First-principles data

Calculations on Cs7GaAs2 [Immm, No. 71] (wavelength: 555, thickness: 200) with r²SCAN, from the optical spectrum yield a plasma frequency of the Drude term of 1.61 eV.
With r²SCAN, from the optical spectrum, we obtain for CsCl-type VMn a plasma frequency of the Drude term of 4.74 eV.
With r²SCAN, from the optical spectrum, we obtain for Ag3Mg2O3 [R-3m, No. 166] a plasma frequency of the Drude term of 2.35 eV.
With r²SCAN, from the optical spectrum, we obtain for GeTe2 [P-3m1, No. 164] (wavelength: 1240, thickness: 10) a plasma frequency of the Drude term of 8.26 eV.
Calculations on La4IrO7 [C2/m, No. 12] with r²SCAN, from the optical spectrum yield a plasma frequency of the Drude term of 2.04 eV.
With r²SCAN+rVV10, from the optical spectrum, we obtain for Cu2Ge3As2Te2 [Imm2] a plasma frequency of the Drude term of 1.53 eV.
Calculations on Na5Cd12In12 [I-43m, No. 217] with r²SCAN, from the optical spectrum yield a plasma frequency of the Drude term of 3.51 eV.
With r²SCAN, from the optical spectrum, we obtain for Cs4Cu10Au5 [P4/n, No. 85] (wavelength: 633, thickness: 10) a plasma frequency of the Drude term of 2.62 eV.